Computed values

tetragonal (P42/nmc) HfO2 with Nd on 6.25% of the cation sites and compensating vacancies on 1.56% of the O sites (clamped to the polar phase's (111) plane at -2% biaxial strain, in its own lowest orientation, one quasi-random Hf30Nd2O63 cell) was studied in r2SCAN+rVV10 (remark: not checked against measurements; the tetragonal cell is distorted, and is tetragonal only on average), where its shortest lattice parameter of the pseudocubic cell equals 5.072 angstrom, its intermediate pseudocubic lattice parameter equals 5.094 angstrom and its longest pseudocubic lattice constant equals 5.145 angstrom. antipolar orthorhombic (Pbca) Hf0.5Zr0.5O2 (clamped to the polar phase's (011) plane at +1% biaxial strain, in its own lowest orientation, one quasi-random Hf16Zr16O64 cell) was studied in r2SCAN+rVV10 (remark: not checked against measurements), where its shortest lattice parameter of the pseudocubic cell equals 5.014 angstrom, its intermediate pseudocubic lattice parameter equals 5.076 angstrom and its longest pseudocubic lattice constant equals 5.303 angstrom. Within DFT-LDA, Mg,Nb co-doped antipolar orthorhombic Pbca HfO2 with 6.25% Mg and 12.5% Nb on the cation sites (stress-free, one quasi-random Hf26Nb4Mg2O64 cell) (remark: not checked against measurements) is found to have a shortest lattice parameter of the pseudocubic cell of 4.925 angstrom, an intermediate pseudocubic lattice parameter of 4.985 angstrom and a longest pseudocubic lattice constant of 5.156 angstrom. the antipolar Pbca phase of Hf0.75Zr0.25O2 with 3.12% Si substitution on the cation sublattice (stress-free, one quasi-random Hf23Zr8SiO64 cell) was studied in r²SCAN (remark: not checked against measurements), where its shortest lattice parameter of the pseudocubic cell equals 5.006 angstrom, its intermediate pseudocubic lattice parameter equals 5.071 angstrom and its longest pseudocubic lattice constant equals 5.222 angstrom. antipolar orthorhombic (Pbca) HfO2 doped with 3.12 cat.% Be, charge-compensated by oxygen vacancies on 1.56% of the O sites (clamped to the polar phase's (001) plane at 0% biaxial strain, in its own lowest orientation, one quasi-random Hf31BeO63 cell) was studied in DFT-LDA (remark: not checked against measurements), where its shortest lattice parameter of the pseudocubic cell equals 4.957 angstrom, its intermediate pseudocubic lattice parameter equals 4.992 angstrom and its longest pseudocubic lattice constant equals 5.182 angstrom. La,P co-doped antipolar orthorhombic Pbca HfO2 with 3.12% La and 3.12% P on the cation sites (stress-free, one quasi-random Hf30LaPO64 cell) was studied in r2SCAN+rVV10 (remark: not checked against measurements), where its shortest lattice parameter of the pseudocubic cell equals 5.009 angstrom, its intermediate pseudocubic lattice parameter equals 5.087 angstrom and its longest pseudocubic lattice constant equals 5.248 angstrom. Within r²SCAN, antipolar orthorhombic (Pbca) ZrO2 with Ga on 12.5% of the cation sites and compensating vacancies on 3.12% of the O sites (clamped to the polar phase's (001) plane at -2% biaxial strain, in its own lowest orientation, one quasi-random Zr28Ga4O62 cell) (remark: not checked against measurements) is found to have a shortest lattice parameter of the pseudocubic cell of 4.953 angstrom, an intermediate pseudocubic lattice parameter of 5.177 angstrom and a longest pseudocubic lattice constant of 5.220 angstrom. Within GGA-PBEsol, polar Pca2₁ HfO2 containing Lu on 6.25% of cation sites together with compensating O-site vacancies on 1.56% of O sites (clamped to the polar phase's (111) plane at +2% biaxial strain, in its own lowest orientation, one quasi-random Hf30Lu2O63 cell) (remark: not checked against measurements) is found to have a shortest lattice parameter of the pseudocubic cell of 5.070 angstrom, an intermediate pseudocubic lattice parameter of 5.101 angstrom and a longest pseudocubic lattice constant of 5.278 angstrom. polar Pca2₁ ZrO2 containing Sr on 6.25% of cation sites together with compensating O-site vacancies on 3.12% of O sites (clamped to the polar phase's (111) plane at 0% biaxial strain, in its own lowest orientation, one quasi-random Zr30Sr2O62 cell) was studied in DFT-LDA (remark: not checked against measurements), where its shortest lattice parameter of the pseudocubic cell equals 5.021 angstrom, its intermediate pseudocubic lattice parameter equals 5.082 angstrom and its longest pseudocubic lattice constant equals 5.231 angstrom. Within r2SCAN+rVV10, polar Pca2₁ Hf0.5Zr0.5O2 containing Gd on 12.5% of cation sites together with compensating O-site vacancies on 3.12% of O sites (clamped to the polar phase's (001) plane at +2% biaxial strain, in its own lowest orientation, one quasi-random Hf14Zr14Gd4O62 cell) (remark: not checked against measurements) is found to have a shortest lattice parameter of the pseudocubic cell of 5.030 angstrom, an intermediate pseudocubic lattice parameter of 5.189 angstrom and a longest pseudocubic lattice constant of 5.373 angstrom. polar Pca2₁ HfO2 containing In on 6.25% of cation sites together with compensating O-site vacancies on 1.56% of O sites (clamped to the polar phase's (001) plane at 0% biaxial strain, in its own lowest orientation, one quasi-random Hf30In2O63 cell) was studied in r2SCAN+rVV10 (remark: not checked against measurements), where its shortest lattice parameter of the pseudocubic cell equals 5.028 angstrom, its intermediate pseudocubic lattice parameter equals 5.062 angstrom and its longest pseudocubic lattice constant equals 5.232 angstrom. Within DFT-LDA, the antipolar Pbca phase of Hf0.5Zr0.5O2 with 12.5% Ti substitution on the cation sublattice (clamped to the polar phase's (111) plane at 0% biaxial strain, in its own lowest orientation, one quasi-random Hf14Zr14Ti4O64 cell) (remark: not checked against measurements) is found to have a shortest lattice parameter of the pseudocubic cell of 4.932 angstrom, an intermediate pseudocubic lattice parameter of 4.983 angstrom and a longest pseudocubic lattice constant of 5.166 angstrom.